formula	space group	case	method	remark	electron affinity [eV]	experiment
WSSe	-	sheet	HSE06	doubtful	3.96	-
InGaAlN3	P3m1, trigonal	(11-20) slab, 9.9 Å film	PBE	-	4.35	-
indium monophosphide	-	(110) slab, 22.8 Å film	PBEsol	-	4.31	electron affinity = 4.38 eV (single crystal, (110) face, photoelectric threshold minus gap)
indium(II) sulfide	-	isolated sheet	PBE	-	4.42	-
ScCu2AlO4	C2/m, monoclinic	(010) slab, 7.6 Å film	PBEsol	-	2.39	-
ordered In0.75Ga0.25Se	-	isolated sheet	PBE+D3(BJ)	doubtful	4.32	-
BiSbTe3	R3m	sheet, 3 layers	PBE+D3	doubtful	4.50	-
alpha-bismuth sesquioxide	P21/c, monoclinic	(010) slab, 8.1 Å film	r²SCAN+rVV10	-	2.37	-
PbCdTe2	R-3m, rhombohedral	(11-20) slab, 6.6 Å film	PBE	-	4.38	-
BaPI	Cc, monoclinic	(010) slab, 7.6 Å film	r2SCAN	doubtful: the cells may differ in a second way, such as a distortion that only some of them made, so their differences needn't come from the stated change	3.88	-
AgP2BiSe6	R-3	sheet, 2 layers	r²SCAN+D3(BJ)	-	3.92	-
ordered Ba0.5Ca0.5F2	R-3m, rhombohedral	(11-20) slab, 6.2 Å film	optB88-vdW	-	1.15	-